Calculated properties

Q: What does DFT (r2SCAN) give for Ir3Re (R-3)?
A: The net spin moment is 0.00 μB per atom.

Task: estimate the r²SCAN+U result for FeGe2O8Sb (Pm).
Answer: density 6.08 g/cm^3 and decomposition energy ΔE_d (compound minus competing phases) 52 meV/atom

Task: estimate the DFT (r2SCAN) result for Cl7KOsPd (P4_2/mmc).
Answer: E_f -0.95 eV per atom

Task: estimate the DFT (PBE) result for Mn2NiPt (I4/mmm).
Answer: E_f -0.32 eV per atom

Task: estimate the DFT (r2SCAN) result for AuHgNaO2 (Cc).
Answer: density 8.90 g/cm^3, decomposition energy ΔE_d (compound minus competing phases) 121 meV/atom and cohesive energy per atom 2.76 eV per atom

Task: estimate the r²SCAN+rVV10 result for FeTiN2 (R-3m).
Answer: density 5.78 g/cm^3, cohesive energy per atom 5.93 eV per atom and N(E_F) 0.27 per eV per atom

Q: What does hybrid DFT (HSE06) give for BNaO6Si2 (C2)?
A: The calculated minimum direct band gap is 7.37 eV.

Task: estimate the DFT (r2SCAN) result for H4NNa (Cc).
Answer: E_f -0.27 eV per atom

Q: What does r²SCAN+U give for CsFeO2 (P41212)?
A: The mean atomic volume is 18.8 Å³/atom.

Task: estimate the r²SCAN+rVV10 result for FeTlAs (P4/nmm).
Answer: density 8.47 g/cm^3, cohesive energy per atom 3.51 eV per atom and N(E_F) 0.08 per eV per atom

Task: estimate the DFT (r2SCAN) result for Au2CsF7 (Cmce).
Answer: density 6.19 g/cm^3, decomposition energy ΔE_d (compound minus competing phases) 81 meV/atom and cohesive energy per atom 2.93 eV per atom

Task: estimate the DFT (r2SCAN) result for CuS6Ti3 (P-3m1).
Answer: E_f -1.33 eV per atom

Task: estimate the r²SCAN+rVV10 result for CdZnS2 (P-4m2).
Answer: net spin moment 0.00 μB per atom

Task: estimate the DFT (r2SCAN) result for C4Lu3Os (Immm).
Answer: calculated band-gap energy 0.00 eV

Q: What does DFT (r2SCAN) give for Ga2InOs (Pc)?
A: The net spin moment is 0.00 μB per atom.

Q: What does DFT (r2SCAN) give for Ag3Ni2O4 (P6_3/mmc) (remark: the magnetic order is undecided)?
A: The net spin moment is 0.22 μB per atom.

Task: estimate the DFT (r2SCAN) result for Mn2BiSb (P-3m1).
Answer: density 8.01 g/cm^3, decomposition energy ΔE_d (compound minus competing phases) 5 meV/atom, cohesive energy per atom 2.96 eV per atom and N(E_F) 0.40 per eV per atom

Q: What does the free ion's multiplets give for P2Pd2Sm (I4/mmm)?
A: The effective paramagnetic moment μ_eff of the isolated f-electron ion at 300 K is 1.6 μ_B.

Task: estimate the DFT (r2SCAN) result for H13P3Si7 (P1).
Answer: calculated band-gap energy 3.20 eV

Q: What does r²SCAN+rVV10 give for K2Ag4Se3 (C2/m)?
A: The density is 5.65 g/cm^3, the decomposition energy ΔE_d (compound minus competing phases) is -13 meV/atom and the cohesive energy per atom is 3.13 eV per atom.

Experiment gives F2Pb (Pnma) a formation enthalpy of -664 kJ/mol (orthorhombic).
Task: estimate the DFT (r2SCAN) result for cotunnite F2Pb.
Answer: E_f -2.51 eV per atom

Task: estimate the r²SCAN+U result for Cu2CoF9 (P-3m1).
Answer: mean atomic volume 13.2 Å³/atom

In the lab, VI2 (P-3m1) shows a formation enthalpy of -60.1 kcal/mol (298 K).
Task: estimate the r²SCAN+U+rVV10 result for CdI2-type VI2 (P-3m1).
Answer: E_f -0.77 eV per atom

Q: What does r²SCAN+rVV10 give for GeF2 (P213)?
A: The net spin moment is 0.00 μB per atom.